First-principles data

DD-RSH-CAM gives Si_Sr in Aurivillius-phase SrBi2Ta2O9 (Cmc2_1) a distance from the Si atom to its nearest neighbour, O (charge +2) of 1.64 Å, a displacement of the Si atom from the lattice site (charge +2) of 1.07 Å, a distance from the Si atom to its nearest neighbour, O (charge 0) of 1.76 Å and a displacement of the Si atom from the lattice site (charge 0) of 0.82 Å.